DFT results

When Sr₂Ca₃Ga₄ in P2₁/c, #14 is calculated with DFT-r2SCAN, the mean Bader atomic volume of strontium is 23.6 Å3, the mean Bader atomic volume of calcium is 16.9 Å3 and the mean Bader atomic volume of gallium is 43.5 Å3. We ran r2SCAN+rVV10 on Fr2Mg3S4 in Ibam and found that its mean Bader atomic volume of francium is 40.2 Å3, its mean Bader atomic volume of magnesium is 6.3 Å3 and its mean Bader atomic volume of sulfur is 39.0 Å3.